Simulation summary

Ti5Fe4Cu (P4/mmm) by r2SCAN + spin-orbit coupling → magnetic anisotropy constant -0.036 MJ/m³, magnetic anisotropy energy -0.0074 meV per magnetic atom
Fe3Ni12Ge (P4/mmm) by r2SCAN + spin-orbit coupling → magnetic anisotropy constant -0.092 MJ/m³, magnetic anisotropy energy -0.0072 meV per magnetic atom
Cr₃SeI₄Cl₃ (P3m1) by r2SCAN + spin-orbit coupling → magnetic anisotropy constant -0.31 MJ/m³, magnetic anisotropy energy -0.20 meV per magnetic atom
MgCr₄S₈ (R3m) by r2SCAN + spin-orbit coupling → magnetic anisotropy constant -0.030 MJ/m³, magnetic anisotropy energy -0.011 meV per magnetic atom
La12Co6In (Im-3) by r2SCAN + spin-orbit coupling → magnetic anisotropy constant 0.0079 MJ/m³, magnetic anisotropy energy 0.0043 meV per magnetic atom
FeCo₂Zn (P4/mmm) by r2SCAN + spin-orbit coupling → magnetic anisotropy constant -1.14 MJ/m³, magnetic anisotropy energy -0.11 meV per magnetic atom
La₂MnNi₂ (Immm) by r2SCAN + spin-orbit coupling → magnetic anisotropy constant 0.38 MJ/m³, magnetic anisotropy energy 0.25 meV per magnetic atom
LiGdNiSn (F4̄3m) by r2SCAN + spin-orbit coupling → magnetic anisotropy constant -0.57 MJ/m³, magnetic anisotropy energy -0.25 meV per magnetic atom
Zr₃Ti₂Co₃ (Cmcm) by r2SCAN + spin-orbit coupling → magnetic anisotropy constant 0.031 MJ/m³, magnetic anisotropy energy 0.026 meV per magnetic atom
Mn4NiIrAl2 (P-4m2) by r2SCAN + spin-orbit coupling → magnetic anisotropy constant -2.30 MJ/m³, magnetic anisotropy energy -0.38 meV per magnetic atom
CrPt₆Zn (P4/mmm) by r2SCAN + spin-orbit coupling → magnetic anisotropy constant -1.33 MJ/m³, magnetic anisotropy energy -0.98 meV per magnetic atom
Zr4NbFe5 (P4/mmm) by r2SCAN + spin-orbit coupling → magnetic anisotropy constant 0.16 MJ/m³, magnetic anisotropy energy 0.031 meV per magnetic atom
RhPd₂Pt₂ (R3̄m) by r2SCAN + spin-orbit coupling → magnetic anisotropy constant 6.79 MJ/m³, magnetic anisotropy energy 3.2 meV per magnetic atom, magnetic anisotropy field 42 T, magnetic hardness parameter 7.15, bound on the energy product 33 kJ/m³
Li₂ReO₃ (R3̄c) by r2SCAN + spin-orbit coupling → magnetic anisotropy constant -23.9 MJ/m³, magnetic anisotropy energy -7.8 meV per magnetic atom
Mn₂Pd₆Cu (Fmmm) by r2SCAN + spin-orbit coupling → magnetic anisotropy constant 0.15 MJ/m³, magnetic anisotropy energy 0.061 meV per magnetic atom
Gd₂MgO₂Se₂ (P4₂/nmc) by r2SCAN + spin-orbit coupling → magnetic anisotropy constant -0.29 MJ/m³, magnetic anisotropy energy -0.13 meV per magnetic atom
CaTi₂S₄ (C2/m) by r2SCAN + spin-orbit coupling → magnetic anisotropy constant 0.024 MJ/m³, magnetic anisotropy energy 0.011 meV per magnetic atom
Hf₃Co₇Ni₂ (R3̄m) by r2SCAN + spin-orbit coupling → magnetic anisotropy constant 0.11 MJ/m³, magnetic anisotropy energy 0.015 meV per magnetic atom, magnetic anisotropy field 0.41 T, magnetic hardness parameter 0.56, bound on the energy product 85 kJ/m³
SrCoZn (Imma) by r2SCAN + spin-orbit coupling → magnetic anisotropy constant 0.12 MJ/m³, magnetic anisotropy energy 0.044 meV per magnetic atom, magnetic anisotropy field 1.3 T, magnetic hardness parameter 1.66, bound on the energy product 11 kJ/m³
CrCoB (Pnma) by r2SCAN + spin-orbit coupling → magnetic anisotropy constant 0.23 MJ/m³, magnetic anisotropy energy 0.039 meV per magnetic atom
Fe₂Pd₃Cu₃ (Immm) by r2SCAN + spin-orbit coupling → magnetic anisotropy constant 0.39 MJ/m³, magnetic anisotropy energy 0.13 meV per magnetic atom, magnetic anisotropy field 1.3 T, magnetic hardness parameter 0.95, bound on the energy product 108 kJ/m³
MnPS3 (P-31m) by r2SCAN + spin-orbit coupling → magnetic anisotropy constant 0.0031 MJ/m³, magnetic anisotropy energy 0.0019 meV per magnetic atom
MnAu6 (P4/mmm) by r2SCAN + spin-orbit coupling → magnetic anisotropy constant 0.12 MJ/m³, magnetic anisotropy energy 0.094 meV per magnetic atom
TiVCu₄Al₂ (P4/mmm) by r2SCAN + spin-orbit coupling → magnetic anisotropy constant 0.0022 MJ/m³, magnetic anisotropy energy 0.0015 meV per magnetic atom
LaCo (R3̄m) by r2SCAN + spin-orbit coupling → magnetic anisotropy constant 0.32 MJ/m³, magnetic anisotropy energy 0.10 meV per magnetic atom, magnetic anisotropy field 1.8 T, magnetic hardness parameter 1.40, bound on the energy product 42 kJ/m³
Hf₃Zr₃FeAl₂ (P6̄2m) by r2SCAN + spin-orbit coupling → magnetic anisotropy constant 0.79 MJ/m³, magnetic anisotropy energy 0.89 meV per magnetic atom
Mn₃Ni₁₂Zn (P4/mmm) by r2SCAN + spin-orbit coupling → magnetic anisotropy constant -0.066 MJ/m³, magnetic anisotropy energy -0.0052 meV per magnetic atom
FeNi6Cu (P4/mmm) by r2SCAN + spin-orbit coupling → magnetic anisotropy constant -0.28 MJ/m³, magnetic anisotropy energy -0.021 meV per magnetic atom
Co₃Zn₂ (R3̄m) by r2SCAN + spin-orbit coupling → magnetic anisotropy constant -0.10 MJ/m³, magnetic anisotropy energy -0.012 meV per magnetic atom
VFePd₆ (P4/mmm) by r2SCAN + spin-orbit coupling → magnetic anisotropy constant 0.12 MJ/m³, magnetic anisotropy energy 0.044 meV per magnetic atom
BaV₆Se₈ (R3̄) by r2SCAN + spin-orbit coupling → magnetic anisotropy constant 0.47 MJ/m³, magnetic anisotropy energy 0.16 meV per magnetic atom
Fe₂Ni₉Ir (P4/mmm) by r2SCAN + spin-orbit coupling → magnetic anisotropy constant -5.25 MJ/m³, magnetic anisotropy energy -0.40 meV per magnetic atom